Relaxed structures from a DFT study of these cases:
- interstitial Cl in AuAl (P21/m)
- Cl on Al's site in AuAl (P21/m)
- off-center Cl on Au's site in AuAl (P21/m)
- the rearranged defect that replaces one Al with Cl in AuAl (P21/m)

They can include metastable forms and reference structures, such as a clean host or a free molecule. Learned potentials proposed many of the starting structures, and made any amorphous part.

A periodic cell (Al119Au120Cl), relaxed in r2SCAN:
240
Lattice="-5.8495 10.2845 -12.6805 5.8495 10.2845 12.6805 12.8921 10.2845 -6.3193" pbc="T T T"
Al 7.504 21.417 -17.872
Au 5.755 17.999 -15.864
Au 1.796 16.308 -15.816
Au 8.12 19.712 -15.8
Al 3.399 18.007 -14.719
Al 6.353 16.279 -13.8
Al 6.363 19.712 -13.795
Au 8.77 16.244 -12.777
Au 2.45 16.295 -12.788
Au 8.772 19.712 -12.78
Au 8.77 23.179 -12.777
Au -1.478 14.574 -12.532
Au 4.841 14.571 -12.543
Au 4.853 18.002 -12.546
Al 0.937 14.579 -11.534
Al 7.261 14.567 -11.51
Al 7.269 17.98 -11.529
Al 7.269 21.444 -11.529
Al -2.411 12.855 -10.62
Al 3.854 12.888 -10.612
Al 3.916 16.285 -10.624
Al 10.246 16.258 -10.609
Al 3.894 19.712 -10.619
Al 10.228 19.712 -10.625
Al 10.246 23.166 -10.609
Au -0.829 11.138 -9.521
Au 5.42 11.179 -9.485
Au 1.515 12.874 -9.469
Au -0.833 14.59 -9.531
Au 5.489 14.565 -9.505
Au 1.551 16.289 -9.488
Au 7.867 16.271 -9.472
Au 5.497 18.003 -9.517
Au 7.865 19.712 -9.487
Au 5.497 21.421 -9.517
Au 7.867 23.152 -9.472
Au 7.868 12.831 -9.41
Al -3.192 7.705 -8.372
Al -3.192 11.15 -8.372
Al 3.085 11.152 -8.354
Al 3.119 14.584 -8.355
Al 9.471 14.553 -8.372
Al 3.13 17.999 -8.365
Al 9.451 17.998 -8.379
Al 9.451 21.426 -8.379
Al 9.471 24.871 -8.372
Al -0.232 9.427 -7.459
Al -0.232 12.878 -7.469
Al -0.193 16.277 -7.48
Al 6.109 16.284 -7.467
Al 6.12 19.712 -7.467
Al 6.109 23.14 -7.467
Al 6.036 9.427 -7.365
Al 6.097 12.851 -7.438
Au 8.535 12.821 -6.466
Au 8.523 16.284 -6.46
Au 8.523 23.14 -6.46
Au 2.183 9.427 -6.435
Au 8.515 9.427 -6.398
Au 2.191 12.863 -6.44
Au 2.208 16.302 -6.423
Au 2.171 19.712 -6.44
Au 8.535 19.712 -6.448
Au 10.94 11.131 -6.27
Au 10.94 28.293 -6.27
Au -1.734 7.696 -6.213
Au 4.569 7.694 -6.18
Au -1.734 11.158 -6.213
Au 4.569 11.161 -6.18
Au -1.729 14.596 -6.21
Au 4.606 14.572 -6.207
Au 10.92 14.578 -6.196
Au 4.603 18.006 -6.212
Au 10.924 17.974 -6.225
Au 4.603 21.418 -6.212
Au 10.924 21.45 -6.225
Au 10.92 24.846 -6.196
Al 0.68 7.705 -5.191
Al 7.001 7.698 -5.176
Al 0.68 11.15 -5.191
Al 7.001 11.157 -5.176
Al 0.684 14.575 -5.206
Al 7.041 14.551 -5.204
Al 13.353 14.581 -5.171
Al 0.651 18.007 -5.176
Al 7.023 17.999 -5.193
Al 13.337 17.952 -5.222
Al 7.023 21.425 -5.193
Al 13.337 21.472 -5.222
Al 13.353 24.843 -5.171
Al 7.041 24.872 -5.204
Al 13.353 28.291 -5.191
Al 3.667 6.002 -4.279
Al 3.648 9.427 -4.271
Al 10.041 9.427 -4.306
Al 10.003 12.828 -4.31
Al 3.667 12.853 -4.279
Al 3.723 16.278 -4.287
Al 9.976 16.258 -4.293
Al 3.678 19.712 -4.291
Al 10.008 19.712 -4.3
Al 9.976 23.166 -4.293
Al 10.003 26.596 -4.31
Au -1.08 4.226 -3.211
Au 1.299 5.99 -3.155
Au -1.077 7.717 -3.195
Au 5.251 7.723 -3.157
Au 7.652 9.427 -3.163
Au -1.077 11.137 -3.195
Au 5.251 11.132 -3.157
Au 11.604 11.14 -3.183
Au 1.299 12.865 -3.155
Au 5.292 14.54 -3.193
Au -1.08 14.629 -3.211
Au 11.581 14.557 -3.176
Au 1.392 16.215 -3.156
Au 5.279 18.009 -3.177
Au 11.596 17.964 -3.227
Au 13.996 19.712 -3.168
Au 5.279 21.415 -3.177
Au 11.596 21.46 -3.227
Au 11.581 24.867 -3.176
Au 1.282 9.427 -3.129
Au 7.645 12.831 -3.135
Au 13.961 12.85 -3.134
Au 7.628 16.268 -3.146
Au 13.958 16.287 -3.14
Au -0.925 17.838 -3.054
Au 1.326 19.712 -3.149
Au 7.647 19.712 -3.139
Au 13.958 23.137 -3.14
Au 7.628 23.155 -3.146
Au 13.961 26.573 -3.134
Al 2.953 4.315 -2.032
Al 2.868 7.725 -2.025
Al 2.868 11.13 -2.025
Al 9.248 11.133 -2.038
Al 2.953 14.54 -2.032
Al 9.224 14.553 -2.032
Al 2.907 17.989 -2.042
Al 9.212 17.977 -2.05
Al 2.907 21.435 -2.042
Al 9.212 21.447 -2.05
Al 9.224 24.87 -2.032
Al 11.867 19.712 -1.308
Al -0.457 5.976 -1.169
Al -0.457 12.879 -1.169
Al -0.398 19.712 -1.155
Al -0.412 2.635 -1.095
Al 5.887 5.992 -1.121
Al -0.466 9.427 -1.128
Al 5.902 9.427 -1.139
Al 5.887 12.863 -1.121
Al 12.203 12.86 -1.12
Al -0.412 16.22 -1.095
Al 5.871 16.268 -1.135
Al 12.189 16.284 -1.136
Al 5.876 19.712 -1.12
Al 12.189 23.14 -1.136
Al 5.871 23.156 -1.135
Au 1.98 2.579 -0.107
Au 1.973 5.983 -0.142
Au 1.95 9.427 -0.056
Au 8.307 9.427 -0.12
Au 8.3 12.844 -0.108
Au 1.973 12.872 -0.142
Au 1.98 16.276 -0.107
Au 8.277 16.263 -0.121
Au 14.611 16.298 -0.147
Au 1.99 19.712 -0.113
Au 8.282 19.712 -0.108
Au 14.611 23.126 -0.147
Au 8.277 23.161 -0.121
Au 4.374 7.721 0.102
Au 4.374 11.134 0.102
Au 10.703 11.138 0.134
Au 4.372 14.566 0.149
Au 10.691 14.569 0.137
Au 4.371 17.985 0.126
Au 10.638 17.957 0.14
Au 4.371 21.438 0.126
Au 10.638 21.467 0.14
Cl 13.784 19.712 0.177
Al 6.791 7.729 1.145
Al 6.791 11.126 1.145
Al 6.787 14.56 1.146
Al 6.786 17.987 1.149
Al 6.786 21.437 1.149
Al 13.11 14.573 1.171
Al 12.975 17.737 1.221
Al 12.975 21.687 1.221
Al 3.422 6.019 2.038
Al 3.476 9.427 2.05
Al 3.422 12.836 2.038
Al 16.046 16.395 2.033
Al 16.046 23.029 2.033
Al 9.766 12.855 2.057
Al 3.438 16.284 2.061
Al 9.703 16.252 2.068
Al 3.439 19.712 2.051
Al 9.74 19.712 2.067
Au 16.09 19.712 2.205
Au 5.038 7.7 3.144
Au 5.038 11.155 3.144
Au 5.017 14.549 3.149
Au 7.385 9.427 3.229
Au 7.401 12.85 3.192
Au 11.339 14.574 3.175
Au 7.365 16.265 3.211
Au 5.02 18.001 3.16
Au 11.269 17.961 3.196
Au 7.376 19.712 3.207
Au 13.718 16.309 3.271
Au 13.512 19.712 3.391
Al 15.332 18.105 4.231
Al 15.332 21.318 4.231
Al 2.66 4.288 4.283
Al 2.672 7.731 4.294
Al 2.672 11.124 4.294
Al 8.979 11.141 4.316
Al 2.66 14.567 4.283
Al 8.969 14.556 4.326
Al 8.934 17.987 4.327
Al 5.568 9.427 5.235
Al 5.657 12.862 5.2
Al 5.618 16.262 5.212
Al 11.946 16.288 5.243
Au 8.04 16.276 6.241
Au 14.384 16.318 6.215
Au 8.057 12.837 6.258
Au 4.122 7.666 6.432
Au 4.122 11.189 6.432
Au 4.121 14.544 6.471
Au 10.456 14.568 6.474
Al 6.501 11.133 7.505
Al 6.533 14.565 7.475
Al 9.573 12.861 8.394
Au 7.241 12.924 9.525
Au 11.141 14.599 9.488
Au 4.925 11.302 9.626

A periodic cell (Al119Au120Cl), relaxed in r2SCAN:
240
Lattice="-5.8495 10.2845 -12.6805 5.8495 10.2845 12.6805 12.8921 10.2845 -6.3193" pbc="T T T"
Au 5.759 18.013 -15.897
Au 1.789 16.326 -15.828
Au 8.129 19.72 -15.796
Al 3.398 18.017 -14.709
Al 6.361 16.312 -13.802
Al 6.368 19.69 -13.807
Au 2.449 16.288 -12.791
Au 8.775 16.266 -12.762
Au 8.771 19.723 -12.766
Au 8.771 23.148 -12.769
Au -1.472 14.562 -12.569
Au 4.849 14.568 -12.587
Au 4.845 18.007 -12.542
Al 7.255 14.536 -11.531
Al 0.946 14.554 -11.547
Al 7.269 17.992 -11.526
Al 7.25 21.434 -11.529
Al 10.087 26.419 -10.653
Al -2.383 9.433 -10.592
Al -2.424 12.853 -10.64
Al 3.868 12.899 -10.649
Al 3.924 16.297 -10.642
Al 10.271 16.265 -10.619
Al 3.92 19.722 -10.625
Al 10.245 19.722 -10.609
Al 10.258 23.153 -10.623
Au 5.465 11.234 -9.55
Au -0.821 14.562 -9.551
Au -0.822 11.174 -9.506
Au 1.536 12.87 -9.459
Au 5.479 14.59 -9.531
Au 1.555 16.305 -9.527
Au 7.885 16.265 -9.491
Au 5.514 18.005 -9.522
Au 7.877 19.717 -9.48
Au 5.509 21.424 -9.511
Au 7.881 23.147 -9.488
Au 7.851 12.924 -9.445
Al -3.196 7.704 -8.366
Al -3.192 11.158 -8.375
Al 3.136 11.177 -8.356
Al 3.133 14.592 -8.384
Al 9.496 14.558 -8.37
Al 3.146 18.004 -8.373
Al 9.459 17.989 -8.39
Al 9.457 21.435 -8.367
Al 9.472 24.86 -8.353
Al 9.393 11.112 -8.345
Al -0.208 9.427 -7.477
Al 6.087 12.851 -7.463
Al -0.144 16.225 -7.516
Al 6.118 16.282 -7.481
Al 6.122 19.7 -7.464
Al 6.118 23.151 -7.47
Al 6.005 9.473 -7.397
Al -0.227 12.894 -7.441
Au 2.202 9.415 -6.454
Au 2.234 16.283 -6.469
Au 8.529 16.284 -6.468
Au 2.222 19.739 -6.463
Au 8.536 19.691 -6.454
Au 8.501 9.505 -6.39
Au 8.514 12.845 -6.449
Au 2.183 12.914 -6.436
Au 8.527 23.157 -6.45
Au 8.515 26.491 -6.373
Au -1.726 7.73 -6.213
Au 4.589 7.688 -6.218
Au -1.721 11.134 -6.224
Au 4.55 11.186 -6.164
Au 10.941 11.17 -6.225
Au -1.724 14.625 -6.205
Au 4.612 14.581 -6.212
Au 10.917 14.572 -6.181
Au 4.613 17.993 -6.208
Au 10.929 17.975 -6.233
Au 4.627 21.422 -6.221
Au 10.918 21.431 -6.211
Au 10.924 24.833 -6.165
Au 10.96 28.273 -6.25
Al 0.685 7.714 -5.189
Al 7.005 7.708 -5.206
Al 0.702 11.158 -5.215
Al 6.967 11.194 -5.159
Al 13.347 11.155 -5.155
Al 0.688 14.649 -5.152
Al 7.02 14.582 -5.198
Al 13.351 14.554 -5.194
Al 0.678 18.004 -5.203
Al 7.025 17.986 -5.192
Al 13.334 17.971 -5.216
Al 7.034 21.417 -5.204
Al 13.341 21.448 -5.22
Al 13.331 24.866 -5.168
Al 13.373 28.274 -5.182
Al 6.99 24.798 -5.143
Al 3.673 5.988 -4.285
Al 3.657 9.428 -4.289
Al 10.025 9.441 -4.3
Al 9.988 12.845 -4.285
Al 3.656 12.885 -4.27
Al 3.655 16.305 -4.282
Al 9.974 16.275 -4.291
Al 3.657 19.7 -4.293
Al 10.003 19.699 -4.301
Al 9.984 23.134 -4.269
Al 10.022 26.576 -4.262
Au -1.049 4.222 -3.211
Au 1.301 5.971 -3.157
Au -1.059 7.716 -3.185
Au 5.245 7.719 -3.179
Au 1.291 9.448 -3.158
Au 7.633 9.41 -3.162
Au 5.244 11.143 -3.154
Au -1.064 11.165 -3.198
Au 1.293 12.865 -3.152
Au -1.062 14.625 -3.166
Au 5.258 14.588 -3.184
Au 11.573 14.564 -3.178
Au 13.947 16.232 -3.163
Au 5.267 18.004 -3.182
Au 11.584 17.972 -3.212
Au 13.925 19.71 -3.231
Au 5.281 21.38 -3.177
Au 11.586 21.424 -3.205
Au 13.941 23.164 -3.152
Au 11.591 11.151 -3.147
Au 7.623 12.864 -3.134
Au 13.963 12.872 -3.117
Au 7.631 16.283 -3.134
Au 1.261 16.391 -3.147
Au 1.273 19.619 -3.15
Au 7.652 19.705 -3.138
Au 7.636 23.103 -3.12
Au 11.575 24.846 -3.128
Au 13.964 26.554 -3.113
Al 2.866 7.711 -2.058
Al 2.864 14.618 -2.064
Al 2.916 4.288 -2.032
Al 9.204 11.131 -2.048
Al 2.869 11.151 -2.044
Al 9.218 14.564 -2.026
Al 2.911 18.009 -2.011
Al 9.242 17.998 -2.032
Al 2.889 21.374 -2.048
Al 9.25 21.395 -2.012
Al 9.191 24.868 -2.044
Al -0.459 5.963 -1.165
Al 12.132 19.681 -1.18
Al -0.416 2.63 -1.107
Al 5.892 6.002 -1.13
Al -0.467 9.435 -1.147
Al 5.883 9.43 -1.142
Al -0.464 12.869 -1.141
Al 5.87 12.867 -1.134
Al 12.204 12.875 -1.112
Al -0.44 16.25 -1.126
Al 5.863 16.31 -1.129
Al 12.184 16.298 -1.135
Al -0.394 19.708 -1.091
Al 5.897 19.693 -1.112
Al 5.87 23.107 -1.131
Al 12.197 23.091 -1.114
Au 14.556 19.56 -0.336
Au 14.605 16.361 -0.151
Au 1.983 2.551 -0.129
Au 1.963 5.993 -0.136
Au 1.955 9.417 -0.139
Au 8.289 9.441 -0.102
Au 8.279 12.834 -0.106
Au 1.956 12.886 -0.139
Au 1.973 16.274 -0.112
Au 8.282 16.298 -0.133
Au 1.989 19.727 -0.068
Au 8.298 19.694 -0.073
Au 8.296 23.133 -0.138
Au 14.606 23.149 -0.145
Au 4.359 7.71 0.092
Au 4.349 11.147 0.092
Au 10.696 11.132 0.1
Au 4.359 14.574 0.098
Au 10.677 14.574 0.13
Au 4.375 21.409 0.128
Au 4.372 18.007 0.158
Au 10.678 17.984 0.16
Au 10.7 21.398 0.16
Al 6.774 7.724 1.12
Al 6.747 11.126 1.144
Al 6.776 14.586 1.111
Al 13.101 14.609 1.124
Al 13.149 21.344 1.146
Al 6.788 17.981 1.183
Al 13.089 18.029 1.193
Al 6.79 21.437 1.155
Au 15.607 20.574 1.934
Al 3.441 5.976 2.012
Al 3.442 9.439 1.998
Al 9.773 12.833 2.036
Al 3.42 12.856 2.021
Al 3.429 16.283 2.048
Al 16.087 23.101 2.044
Al 9.692 16.221 2.056
Al 9.777 19.713 2.103
Cl 16.714 18.063 2.933
Au 5.021 7.715 3.106
Au 7.399 12.848 3.141
Au 5.016 14.556 3.12
Au 7.396 9.423 3.188
Au 5.007 11.139 3.157
Au 11.327 14.539 3.158
Au 7.368 16.227 3.225
Au 13.658 16.233 3.23
Au 11.252 17.892 3.181
Au 5.031 17.974 3.181
Au 7.392 19.741 3.209
Au 13.462 19.642 3.345
Al 2.635 7.69 4.159
Al 2.59 11.129 4.237
Al 2.677 4.294 4.306
Al 8.98 11.152 4.297
Al 8.975 14.517 4.339
Al 2.676 14.561 4.294
Al 8.924 17.973 4.305
Al 15.029 17.993 4.508
Al 5.673 9.415 5.204
Al 5.737 12.954 5.162
Al 5.613 16.263 5.233
Al 11.937 16.228 5.252
Au 4.203 7.649 6.234
Au 4.234 11.247 6.218
Au 8.044 16.289 6.239
Au 8.066 12.792 6.284
Au 4.123 14.523 6.475
Au 10.432 14.544 6.501
Al 6.467 11.071 7.547
Al 6.558 14.549 7.468
Al 9.576 12.83 8.421
Au 7.22 12.875 9.512
Au 11.131 14.582 9.535
Au 4.902 11.186 9.707
